DFT results

r2SCAN meta-GGA gives La2MgGa (Cmcm) a real part of the dielectric constant at a wavelength of 633 nm of -3.8 and an imaginary part of the dielectric function at 633 nm of 26.
r2SCAN meta-GGA predicts that Sn$_{3}$Sc$_{2}$ (Fdd2) has a real part of the dielectric constant at a wavelength of 633 nm of -2.8 and an imaginary part of the dielectric function at 633 nm of 26.
r2SCAN meta-GGA predicts that Rh$_{2}$Ti$_{6}$N (P2$_{1}$/c) has a real part of the dielectric constant at a wavelength of 633 nm of 2.2 and an imaginary part of the dielectric function at 633 nm of 18.
r2SCAN meta-GGA predicts that Ga$_{4}$ScY (Immm) has a real part of the dielectric constant at a wavelength of 633 nm of 5.0 and an imaginary part of the dielectric function at 633 nm of 17.
r2SCAN meta-GGA predicts that Zr4PtCu (P4/mmm) has a real part of the dielectric constant at a wavelength of 633 nm of -0.69 and an imaginary part of the dielectric function at 633 nm of 31.
r2SCAN+rVV10 gives Laves phase Bi$_{2}$Rb a real part of the dielectric constant at a wavelength of 633 nm of -14 and an imaginary part of the dielectric function at 633 nm of 2.8.
r2SCAN meta-GGA predicts that GaZnY (Imm2) has a real part of the dielectric constant at a wavelength of 633 nm of -4.1 and an imaginary part of the dielectric function at 633 nm of 12.
r2SCAN meta-GGA predicts that CuIr$_{3}$Mg$_{4}$ (I4/mmm) has a real part of the dielectric constant at a wavelength of 633 nm of -11 and an imaginary part of the dielectric function at 633 nm of 15.
r2SCAN meta-GGA predicts that Pd$_{2}$IrRu (R3m) has a real part of the dielectric constant at a wavelength of 633 nm of -17 and an imaginary part of the dielectric function at 633 nm of 34.
r2SCAN meta-GGA gives Ag$_{5}$PtPd$_{2}$ (Immm) a real part of the dielectric constant at a wavelength of 633 nm of -7.5 and an imaginary part of the dielectric function at 633 nm of 15.
r2SCAN meta-GGA gives ZnCoHf (Cmcm) a real part of the dielectric constant at a wavelength of 633 nm of 4.0 and an imaginary part of the dielectric function at 633 nm of 24.
r2SCAN meta-GGA gives PtRhGe$_{2}$ (P2$_{1}$/m) a real part of the dielectric constant at a wavelength of 633 nm of 11 and an imaginary part of the dielectric function at 633 nm of 21.
r2SCAN meta-GGA gives Ga$_{2}$Mn$_{2}$Mg (P4/mbm) a real part of the dielectric constant at a wavelength of 633 nm of -10 and an imaginary part of the dielectric function at 633 nm of 24.
r2SCAN meta-GGA gives BaNiN (P4/mmm) a real part of the dielectric constant at a wavelength of 633 nm of -0.69 and an imaginary part of the dielectric function at 633 nm of 4.5.
r2SCAN+rVV10 gives LaBiS (P4/nmm) a real part of the dielectric constant at a wavelength of 633 nm of 3.2 and an imaginary part of the dielectric function at 633 nm of 5.3.
r2SCAN meta-GGA gives Ga$_{4}$Ag$_{4}$Ba$_{3}$ (Immm) a real part of the dielectric constant at a wavelength of 633 nm of -12 and an imaginary part of the dielectric function at 633 nm of 10.